Computed values

With r2SCAN, we obtain for the (11-20) surface of Sc4C2SbTe [P-6m2] (3.4 Å film) a surface energy γ of 0.9 J/m^2.

With mBEEF, we obtain for the (11-20) face of rhombohedral AuK5P2 [R-3m, no. 166] (13.9 Å film) (remark: doubtful: it includes the strain energy of another functional's geometry) a surface energy γ of 0.4 J/m^2.

Calculations on the (100) face of orthorhombic AlGa2N2P [Imm2, no. 44] (5.1 Å film) with HSE06 yield a surface energy γ of 1.2 J/m^2.

Calculations on the (110) face of tetragonal Ni3Pd2PtFe4 [P4mm, no. 99] (5.5 Å film) with PET-OMat-S (machine-learned potential) yield a surface energy γ of 2.0 J/m^2.

Calculations on the (110) face of monoclinic Al3Ga7 [C2/m, no. 12] (15.3 Å film) with PBEsol yield a surface energy γ of 0.7 J/m^2.

Calculations on the (010) face of monoclinic HfCu2Sr2Se5 [C2/m, no. 12] (8.0 Å film) with optPBE-vdW (remark: doubtful: it includes the strain energy of another functional's geometry) yield a surface energy γ of 0.6 J/m^2.

With r2SCAN, we obtain for the (010) face of monoclinic Zr6N5O [C2/m, no. 12] (9.7 Å film) a surface energy γ of 3.0 J/m^2.

Calculations on the (10-10) face of rhombohedral Al2Co3Mo3 [R32, no. 155] (6.0 Å film) with SOGGA (remark: doubtful: it includes the strain energy of another functional's geometry) yield a surface energy γ of 2.7 J/m^2.

With LDA, we obtain for the (100) face of tetragonal Y2CaO2 [I4/mmm, no. 139] (7.8 Å film) (remark: doubtful: it includes the strain energy of another functional's geometry) a surface energy γ of 0.9 J/m^2.

Calculations on the (100) face of monoclinic MoV10 [C2/m, no. 12] (15.9 Å film) with PET-MAD-S 1.6 (machine-learned potential) yield a surface energy γ of 2.9 J/m^2.

Calculations on the (100) surface of InGaSSe [Pmn21] (9.7 Å film) with r2SCAN yield a surface energy γ of 0.6 J/m^2.

With HSE06, we obtain for the (11-20) face of rhombohedral Ga4Ni2CoCa [R-3m, no. 166] (4.0 Å film) (remark: doubtful: it includes the strain energy of another functional's geometry) a surface energy γ of 1.3 J/m^2.

With MS0, we obtain for the (11-20) face of hexagonal AgBaSi [P63/mmc, no. 194] (10.9 Å film) (remark: doubtful: it includes the strain energy of another functional's geometry) a surface energy γ of 0.7 J/m^2.

Calculations on the (100) face of tetragonal SnIn2AgSr [I4mm, no. 107] (6.9 Å film) with PET-OMat-S (machine-learned potential) yield a surface energy γ of 0.5 J/m^2.

Calculations on the (100) face of tetragonal W8Nb [I4/mmm, no. 139] (4.8 Å film) with HSE06 (remark: doubtful: it includes the strain energy of another functional's geometry) yield a surface energy γ of 4.8 J/m^2.

With SevenNet-l3i5 (machine-learned potential), we obtain for the (010) face of monoclinic Fe3Si4 [C2/m, no. 12] (9.0 Å film) a surface energy γ of 2.1 J/m^2.

Calculations on the (100) face of monoclinic Ni2PdPt2Fe2 [C2/m, no. 12] (8.1 Å film) with PBEsol+SOC (remark: doubtful: it includes the strain energy of another functional's geometry) yield a surface energy γ of 2.5 J/m^2.

Calculations on the (100) face of tetragonal Zn2AuMg [I4/mmm, no. 139] (6.0 Å film) with r2SCAN yield a surface energy γ of 1.1 J/m^2.

With PBEsol, we obtain for the (100) face of tetragonal In5N2P2Sb [I-4m2, no. 119] (5.9 Å film) a surface energy γ of 0.7 J/m^2.

With r²SCAN+D3(BJ), we obtain for the (11-20) surface of In4PSb3 [R3m] (4.5 Å film) (remark: doubtful: it includes the strain energy of another functional's geometry) a surface energy γ of 0.5 J/m^2.

Calculations on the (110) surface of ZrRhAs [F-43m] (4.3 Å film) with WC (remark: doubtful: it includes the strain energy of another functional's geometry) yield a surface energy γ of 1.8 J/m^2.

Calculations on the (001) face of orthorhombic NiRu4 [Immm, no. 71] (13.1 Å film) with r2SCAN yield a surface energy γ of 2.8 J/m^2.

With r2SCAN, we obtain for the (100) surface of ScTe4 [P4/mcc] (12.6 Å film) a surface energy γ of 0.2 J/m^2.

Calculations on the (010) surface of V4NiGa [Cmmm] (6.2 Å film) with SevenNet-0 (machine-learned potential) yield a surface energy γ of 3.3 J/m^2.

Calculations on the (10-10) face of hexagonal Au3Pd3Mg [P63/m, no. 176] (12.8 Å film) with WC (remark: doubtful: it includes the strain energy of another functional's geometry) yield a surface energy γ of 1.6 J/m^2.

Calculations on the (110) face of tetragonal Ag3Ti4 [I4/mmm, no. 139] (10.2 Å film) with r2SCAN yield a surface energy γ of 1.9 J/m^2.

With r2SCAN, we obtain for the (001) surface of Ti5MnIr6 [P2/m] (19.8 Å film) (remark: not the ground state) a surface energy γ of 2.1 J/m^2.

With BEEF-vdW, we obtain for the (110) face of cubic SnCuRhMg [F-43m, no. 216] (11.1 Å film) (remark: doubtful: it includes the strain energy of another functional's geometry) a surface energy γ of 0.9 J/m^2.

Calculations on the (0001) face of rhombohedral elemental ruthenium [R-3m, no. 166] (17.1 Å film) with OFR2 yield a surface energy γ of 2.7 J/m^2.

Calculations on the (100) face of tetragonal PtCo2Fe [I-4m2, no. 119] (5.4 Å film) with HISS (remark: doubtful: it includes the strain energy of another functional's geometry) yield a surface energy γ of 1.5 J/m^2.

Calculations on the (11-20) face of rhombohedral dizirconium carbide [R-3m, no. 166] (8.3 Å film) with PBEsol yield a surface energy γ of 2.6 J/m^2.

Calculations on the (110) face of cubic RhFe2Ti [F-43m, no. 216] (8.3 Å film) with vdW-DF (remark: doubtful: it includes the strain energy of another functional's geometry) yield a surface energy γ of 2.1 J/m^2.